Computed values

La2O3(0001) (hexagonal, hydroxylated, 10.0 OH/nm²), B atom (in B2H6; bonded to 4 H) of reacted B2H6 (rearranged), surface coverage 0.83 nm⁻² by r2SCAN on r2SCAN+rVV10 geometries (remark: one of several forms of this termination; the surface is metastable, as it has a lower form; other products may be lower) => Bader charge of B (ground state) 1.75 e
reaction in water of the OH⁻ anion with the silicon nitride model compound Si(NH2)3-NH2 to break the Si–N bond, no explicit water beyond the model, etchant concentration 1 mol·L⁻¹, associative mechanism by r2SCAN-D4/SMD//B3LYP-D4 (remark: this method missed its lab check; with so few waters the barrier may be far off; ωB97M-V's Si-N barriers are far below those from measured etch rates) => Gibbs energy barrier at 25 °C (largest rise from the reactants or any minimum reached first) 72.3 kJ/mol, log10 of the Eyring rate per bond in s⁻¹ (25 °C, 1 mol/L of etchant) 0.1